Computed values

Crystal, Space group, Method, Result
CaIrF6, R-3, r2SCAN, theoretical Eg 0.48 eV
Lu4Hf3O12, P-1, HSE06, theoretical direct gap Eg^dir 6.14 eV; bandgap calculated with spin–orbit coupling (SOC) 6.12 eV
Mn3Rh13, Amm2, r2SCAN, theoretical Eg 0.00 eV
LaRuSi, P4/nmm, anisotropic Eliashberg theory in r2SCAN, anisotropic Eliashberg Tc (r2SCAN) 1.0 K
alpha-CaZn2(PO4)2, -, r2SCAN, largest principal value of the r2SCAN BTE lattice thermal conductivity tensor at 300 K 2.61 W m⁻¹ K⁻¹
zircon-type GdVO4, -, "r2SCAN+U, with HSE06's ε∞", highest zone-centre phonon wavenumber with the longitudinal-optical (LO) correction 969 cm⁻¹; maximum principal refractive index n_max 2.08
RbY3S4, P63/mmc, r2SCAN, formation enthalpy -2.20 eV per atom
HfAg3, P4/nmm, "r2SCAN, from the Fermi surface", ⟨ωp⟩ 5.04 eV